1. MgSc2SnO6 (space group P-3m1): rigid-ion Morse (force field) minimum optical phonon frequency ω_min at the Γ point (imaginary modes negative) 39.85 cm^-1
2. LaYP2 (space group R-3m): MACE-MPA-0 (machine-learned potential) minimum optical phonon frequency ω_min at the Γ point (imaginary modes negative) 108.8 cm^-1